gas-phase dissociation NEt3⁺ → CH3CH2N(CH2CH2)CH2CH3 + H⁺, parent molecule: triethylamine | ωB97M-V//ωB97X-D3(BJ) (remark: not checked against measurements) | ΔE_diss(0 K) 10.38 eV
gas-phase dissociation SiMe3Br⁻ (in loosely held pieces) → SiMe2Br + CH3⁻ | ωB97M-V//ωB97X-D3(BJ) (remark: not checked against measurements; the ion is at best metastable) | ΔE_diss(0 K) 3.27 eV
RuOF4⁺ → RuOF3⁺ + F (gas phase) | ωB97M-V//ωB97X-D3(BJ) (remark: not checked against measurements) | ΔE_diss(0 K) 1.70 eV
gas-phase dissociation Ga(vinyl)3⁺ → Ga(vinyl)2⁺ + C2H3 | ωB97M-V//ωB97X-D3(BJ) (remark: not checked against measurements) | ΔE_diss(0 K) 0.92 eV
GeH2FCl⁺ → GeH2F⁺ + Cl (gas phase) | ωB97M-V//ωB97X-D3(BJ) (remark: not checked against measurements) | ΔE_diss(0 K) 0.93 eV
the gas-phase dissociation TeCl(NCO)⁻ → TeCl⁻ + NCO | ωB97M-V//ωB97X-D3(BJ) (remark: not checked against measurements) | ΔE_diss(0 K) 2.79 eV
reaction Pt(OAc)2⁺(g) → Pt(OAc)⁺(g) + OAc(g) | ωB97M-V//ωB97X-D3(BJ) (remark: not checked against measurements) | ΔE_diss(0 K) 4.03 eV
gas-phase reaction NbOCl⁻ → NbO + Cl⁻ | ωB97M-V//ωB97X-D3(BJ) (remark: not checked against measurements) | ΔE_diss(0 K) 2.61 eV
anion fragmentation (RuF(OH)⁻ → RuF + OH⁻, gas phase) | ωB97M-V//ωB97X-D3(BJ) (remark: not checked against measurements) | ΔE_diss(0 K) 4.00 eV
gas-phase fragmentation of InHBr⁺ to H⁺ and neutral InBr | ωB97M-V//ωB97X-D3(BJ) (remark: not checked against measurements) | ΔE_diss(0 K) 7.06 eV
gas-phase dissociation BMeBr2⁻ → BBr2 + CH3⁻ | ωB97M-V//ωB97X-D3(BJ) (remark: not checked against measurements) | ΔE_diss(0 K) 4.79 eV
the gas-phase dissociation SnHF⁺ → SnF⁺ + H | ωB97M-V//ωB97X-D3(BJ) (remark: not checked against measurements) | ΔE_diss(0 K) 0.40 eV
the gas-phase dissociation MnMe(CO)⁺ → Mn(CO)⁺ + CH3 | ωB97M-V//ωB97X-D3(BJ) (remark: not checked against measurements) | ΔE_diss(0 K) 2.56 eV
gas-phase fragmentation of PHF⁺ to H⁺ and neutral PF | ωB97M-V//ωB97X-D3(BJ) (remark: not checked against measurements) | ΔE_diss(0 K) 7.33 eV
gas-phase dissociation (CF3)2CHOH⁻ (rearranged) → CF3CHOH⁻ (rearranged) + CF3, parent molecule: hexafluoroisopropanol | ωB97M-V//ωB97X-D3(BJ) (remark: not checked against measurements) | ΔE_diss(0 K) 1.66 eV
gas-phase reaction Al(SiH3)Cl2⁻ → Al(SiH3)Cl + Cl⁻ | ωB97M-V//ωB97X-D3(BJ) (remark: not checked against measurements) | ΔE_diss(0 K) 2.57 eV